First-principles data

rev-vdW-DF2 predicts that the reaction Mo(N(CH3)2)(NH2)* → Mo(N(CH3)2)(NH)* + H* on Mo/N-terminated β-Mo2N(001) has a N-H distance in the transition state (breaking bond) of 1.44 Å, a magnitude of the transition state's imaginary frequency (rigid slab) of 1344 cm-1, a net Bader charge on the adsorbate in the transition state of -0.60 e and a zero-point correction to the forward barrier of -0.20 eV.

rev-vdW-DF2 predicts that CH3C(C)NH2(ads) → CH3C(C)NH(ads) + H(ads) on the Rh(111) surface has a N-H distance in the transition state (breaking bond) of 1.50 Å, a magnitude of the transition state's imaginary frequency (rigid slab) of 1260 cm-1, a net Bader charge on the adsorbate in the transition state of -0.32 e and a zero-point correction to the forward barrier of -0.26 eV.